Computed values

With rVV10, we obtain for HfTiNbMn₃ (I4/mmm) (remark: doubtful: it includes the strain energy of another functional's geometry) a mixing enthalpy with respect to P4/mmm Ti₂NbMn₃ and P4/mmm Hf₂NbMn₃ of 19.61 meV/atom.